crystal	symmetry	system	functional	E_strained − E_unstrained [meV atom⁻¹]	average in-plane stress (σxx + σyy)/2 (tensile > 0) [GPa]
CoNi3	R-3m	+3% biaxial strain in the (0001) plane, other dimensions held	EAM (force field)	20.29	9.969